Compound & Case & Functional & Shortest bond from adsorbate O to surface Hf [angstrom] & O-H(ads)···Cl hydrogen bond length (shortest, H···Cl) [angstrom] & Largest adsorption-induced change in O-H bond length [angstrom] \\
\hline
H2O on chlorinated monoclinic HfO2(-111) with 2.3 terminal and 6.9 bridging Cl per nm² & coverage 0.76 per nm², intact & r2SCAN+rVV10 & 2.54 & 2.23 & 0.021 \\